First-principles data

With HSE06+D3(BJ), we obtain for an atomically thin sheet of CaPS$_3$ [C2/m, no. 12] (2 layers) a calculated lowest direct bandgap of 3.687 eV.

With DFT-PBEsol, we obtain for a (110) film of CuGaTe2 (about 8 Å thick, with S for the outermost Te) a calculated lowest direct bandgap of 1.004 eV.